Calculations on a Sn(As) center in AuLaAs in P63/mmc (substitution level 1/8) with mBEEF yield a density of states within about 0.4 eV of the Fermi energy of 0.629 states/eV per atom.
With BLYP, we obtain for In6BiSb2Se3 in C2/m a density of states within about 0.4 eV of the Fermi energy of 0.341 states/eV per atom.
Calculations on a Te(Se) center (site 2 of 2) in IrLa4Se2S in P2/m (substitution level 1/8) with HSEsol yield a density of states within about 0.4 eV of the Fermi energy of 0.497 states/eV per atom.
Calculations on Ag2Au10La in P-1 with DFT (PBEsol) yield a density of states within about 0.4 eV of the Fermi energy of 0.298 states/eV per atom.
With DFT (PBEsol), we obtain for MnHf in Fd-3m a density of states within about 0.4 eV of the Fermi energy of 1.232 states/eV per atom.
Calculations on δ-Pd2Al3 in P-3m1 with HSE06 hybrid DFT yield a density of states within about 0.4 eV of the Fermi energy of 0.206 states/eV per atom.
With DFT-LDA, we obtain for a Pt(Ir) center in IrMo3 in Pm-3n (substitution level 1/8) a density of states within about 0.4 eV of the Fermi energy of 1.095 states/eV per atom.
With rev-vdW-DF2, we obtain for Ag2Au5 in C2/c a density of states within about 0.4 eV of the Fermi energy of 0.282 states/eV per atom.